* rhombohedral TiBaO$_{3}$: GGA-PBEsol G$_{VRH}$ 60.01 GPa, Hill Young's modulus E$_{H}$ 155.1 GPa, elastic tensor component C$_{11}$ 268.0 GPa, elastic tensor component C$_{12}$ 80.07 GPa, elastic tensor component C$_{13}$ 43.82 GPa; vs measured: TiBaO3 (P4mm): shear modulus = 37 GPa (298 K), Young's modulus = 113 GPa
* Pb$_{2}$CdMgN$_{4}$ (I-4, #82): HSE06 (remark: doubtful: the gap is so narrow that the bands may be inverted) average electron effective mass 0.04 m_0
* Cu$_{5}$Sc (P6/mmm, #191): HISS+SOC N(E) within ~0.2 eV of E$_{F}$ 0.413 states/eV per atom
* Ru$_{3}$WC$_{4}$ (R3m, #160): GGA-PBEsol B$_{0}$ 231 GPa